Compound & Symmetry & Method & Shear modulus G [GPa] & E-modulus [GPa] \\
\hline
YSbSe$_{3}$ & R3m, No. 160 & r²SCAN & 17 & 41 \\